Compound	Symmetry	Case	Theory	Remark	Result
cubic intermetallic LiPdIn<sub>2</sub>	Fm-3m	single-crystalline, specularity parameter p = 0, average over crystal orientations	r2SCAN + SOC + a Boltzmann size-effect model	not checked against measurements; its bulk resistivity comes from a calculation that missed its lab check	thin-film resistivity at 295 K and 5 nm thickness 21.7 μΩ·cm; thin-film resistivity at 295 K and 10 nm thickness 15.9 μΩ·cm; thin-film resistivity at 295 K and 20 nm thickness 12.8 μΩ·cm; thin-film resistivity at 295 K and 50 nm thickness 10.9 μΩ·cm
single interstitial Mo atom in a-GeO<sub>2</sub>	-	ensemble mean over amorphous models, lowest-energy site in each	DD-PBE0 on r2SCAN geometries	not checked against measurements; a learned potential made the glass; this method may prefer other sites	trap level E<sub>t</sub> − E<sub>v</sub> (2+/3+) 3.51 eV; trap level E<sub>t</sub> − E<sub>v</sub> (+/2+) 4.00 eV
monoclinic HfO<sub>2</sub>	P2<sub>1</sub>/c	N-Si pair (N<sub>O</sub>–Si<sub>Hf</sub>), charge state +3, at the O site coordinated by 3 Hf at 2.04–2.14 Å	r2SCAN	-	avg. Bader charge (2 O sites, 3.4 Å from defect center) -1.32 e; Bader charge of one Hf atom 3.5 Å from the defect center 2.63 e; Bader charge of one O atom 3.5 Å from the defect center -1.36 e; Bader charge of one O atom 4.1 Å from the defect center -1.30 e; Bader charge of one O atom 5.4 Å from the defect center -1.32 e
decomposition CH<sub>2</sub>NH* → CH<sub>2</sub>N* + H* over Al-terminated γ-TiAl(110)	-	-	RPBE//rev-vdW-DF2	not checked against measurements	reaction energy at infinite separation of the adsorbed species -1.00 eV
cubic Nb	Im-3m	substrate-free layer, 0.66 nm thick, parallel to the (100) plane, 4 monolayers, 300 K, transport along [011]	PBEsol on rescaled r2SCAN geometries	not checked against measurements; functionals differ widely on its moments	ballistic conductance per unit width for a Fermi level shift of -0.2 eV 9.49 G₀/nm; ballistic conductance per unit width for a Fermi level shift of -0.1 eV 10.5 G₀/nm; ballistic conductance per unit width for a Fermi level shift of +0.1 eV 10.8 G₀/nm; ballistic conductance per unit width for a Fermi level shift of +0.2 eV 10.6 G₀/nm
surface dissociation step Al(CH<sub>3</sub>)<sub>2</sub>BrCl* + * → Al(CH<sub>3</sub>)<sub>2</sub>Cl* + Br* on Al/Sc-terminated Al<sub>3</sub>Sc(111)	-	-	optB88-vdW//rev-vdW-DF2	the same calculation in rev-vdW-DF2 missed its lab check	forward barrier E<sub>a</sub>,fwd, referenced to the adsorbed reactant 0.10 eV
HfO⁻ + I dissociation channel of electron attachment to an isolated HfOI molecule	-	-	PBE0-D3(BJ)//ωB97X-D3(BJ)	not checked against measurements; includes a large, rough spin-orbit shift	0 K thermochemical threshold energy 2.28 eV
*AlH<sub>3</sub>Cl → *AlH<sub>3</sub> + *Cl on Al<sub>3</sub>Ti(110) (Al-terminated)	-	-	rev-vdW-DF2	this method puts whole depositions too far uphill	reaction energy at infinite separation of the adsorbed species 0.15 eV
a free-standing (001) film of 6 cation layers cut from tetragonal (P42/nmc) Hf0.5Zr0.5O2	-	indexed on a 3.6 × 3.6 × 5.2 Å cell, Hf and Zr in alternate planes, with 2 NH3 taken up on each face per 26 Å² cell	r2SCAN+rVV10	not checked against measurements; it may have no barrier to the lower form; sensitive to the arrangement of H; only metastable	magnitude of the vacuum-level offset between the two faces 0.00 eV; change in ionization potential relative to the bare film (from the bulk VBM, averaged over both surfaces) -3.54 eV
low-density non-crystalline InGaZnO<sub>4</sub> (mass density 5.53 g/cm³)	-	O atom (bonded to 2 Ga and 1 Zn; 1.85 Å from the defect) at interstitial H (charge +1; as a hydroxyl; nearest metals In at 2.5 Å, Zn at 2.6 Å, In at 2.6 Å, Zn at 2.7 Å and Ga at 2.9 Å)	LAK on r2SCAN geometries	such values missed their lab check; a learned potential made the glass; includes a lasting rearrangement of the glass	¹⁷O quadrupolar coupling constant C_Q 4.52 MHz
tetragonal titanium nitride (Ti<sub>2</sub>N)	P4<sub>2</sub>/mnm	vacancy-assisted Ag migration, substitutional on the Ti site, paired with a Ti vacancy, chemical potentials limited by the elemental phases or spontaneous vacancy formation, competing compounds neglected	PBEsol on r2SCAN geometries	the same calculation in r2SCAN missed its lab check; diffusion in real samples may be far faster	E<sub>a</sub> for diffusion, equilibrium c<sub>v</sub>, Ti-rich 5.83 eV; E<sub>a</sub> for diffusion, equilibrium c<sub>v</sub>, N-rich 3.62 eV
Σ5 (310)[001] symmetric tilt grain boundary in CsCl-type IrAl containing interstitial O	-	area per solute atom of 0.85 nm²	r2SCAN	not checked against measurements	ground-state-site segregation energy from an interstitial site in bulk IrAl (negative if energetically favourable) -3.22 eV